DFT results

| compound | space group | case | functional | result |
|---|---|---|---|---|
| TaMoCN | No. 166 | - | SevenNet-0 (machine-learned potential) | volume per atom 11.0 Å³ per atom |
| HfZr3CN2 | Imm2 | - | PET-OMAD-S (machine-learned potential) | K_0 194 GPa |
| InAl2 intermetallic | No. 164 | (0001) plane strained biaxially by -3% | DFT-PBEsol | lowest optical phonon frequency at Γ (imaginary shown as negative) 35.72 1/cm |
| Al2Nb2C3 | C2/m | - | PET-MAD-S 1.6 (machine-learned potential) | formation enthalpy -0.14 eV per atom |
| Ga2Al4AsSb5 | Pmm2 | - | DFT-r2SCAN | formation enthalpy -0.28 eV per atom |
| Mo2Re2S7Te | No. 6 | - | r²SCAN+D3(BJ) | mean first-shell distance at the Mo site 2.408 Å |
| V5Al | C2/m | - | DFT-PBEsol | K_0 176 GPa |
| CsCl-type cobalt monosilicide | - | spin-unpolarized | DFT (LDA) | computed bandgap energy 0.00 eV |